Computed values

Calculations on Ga2PdPtSr (I-4m2, #119) with PBEsol yield a density of states within about 0.2 eV of the Fermi energy of 0.509 states/eV per atom, an elastic tensor component C11 of 101.4 GPa, an elastic tensor component C12 of 55.38 GPa, an elastic tensor component C13 of 78.70 GPa, an elastic tensor component C33 of 117.7 GPa and an elastic tensor component C44 of 47.91 GPa.
With r2SCAN+rVV10, we obtain for AuInSn (Ima2, #46) a density of states within about 0.2 eV of the Fermi energy of 0.400 states/eV per atom.
With MS0, we obtain for LaPdGa (C2/m) a density of states within about 0.2 eV of the Fermi energy of 0.638 states/eV per atom.
Calculations on Ag2InTa (P4mm, #99) with PBEsol yield a density of states within about 0.2 eV of the Fermi energy of 0.384 states/eV per atom, a Fermi-surface average of v_F of 5.575 10⁵ m/s, a G_VRH of 47.19 GPa, a Hill Young's modulus E_H of 126.6 GPa, an elastic tensor component C11 of 219.2 GPa and an elastic tensor component C12 of 81.45 GPa.